Computed values

crystal & space group & system & method & result \\
\hline
monoclinic RbCuHfTe3 & P21/m & - & HSE06 & calculated band gap Eg 0.67 eV \\
tetragonal Ta4W & I4/m & - & PBEsol & net spin moment 0.00 μB per atom \\
orthorhombic CaPtAl & Pnma & - & Eliashberg theory (on r2SCAN's linear response, with PBEsol's spin-orbit correction) & electronic heat capacity coefficient calculated with r2SCAN, after any correction for spin-orbit interaction 4.14 mJ/(mol K²); r2SCAN superconducting critical temperature from the anisotropic Eliashberg equations with any spin–orbit coupling (SOC) correction applied 0.0 K; λ 0.34; isotropic Eliashberg Tc 0.0 K; λ⟨ω²⟩ (r2SCAN, with any SOC correction) 130 meV²; Allen-Dynes logarithmic average frequency ωln (r2SCAN, any SOC correction included) 13.5 meV \\
monoclinic Er2Mn2C3 & C2/m & - & r2SCAN & incompressibility 142 GPa \\
AgCd2AlS4 & Pmn21 & - & r2SCAN & calculated density 4.35 g cm⁻³; ΔE vs. competing phases -2 meV per atom; E_coh 3.42 eV per atom \\
cubic HfTi7N8 & Fm-3m & - & r2SCAN & net spin moment 0.00 μB per atom \\
monoclinic Mo2SbAs3O12 & Pm & - & r2SCAN & shear modulus 32 GPa; Young's modulus of elasticity 79 GPa \\
tetragonal Pd2CuCd & P4/mmm & wavelength: 248, thickness: 10 & r2SCAN & lowest principal plasma energy 5.74 eV; second-highest principal plasma energy divided by the highest 0.95; reflectivity at 248 nm 37 %; LSPR quality factor −ε′/ε″ (λ = 248 nm) 0.20; L* 82; color coordinate a* 1 \\